We ran HSE06 on Mo(Ge) in rutile GeO2 (charge +1, spin 1/2, about D2h symmetry, nucleus: Mo with 6 O at 1.92 to 1.94 Å, part of the defect and with the most spin) (remark: transition-metal guests' couplings missed their lab check; the orbital term is left out, and may be large) and found that its A_iso(⁹⁵Mo) is 59.1 MHz and its anisotropic ⁹⁵Mo hyperfine constant b (A∥ = a + 2b) is 34.2 MHz.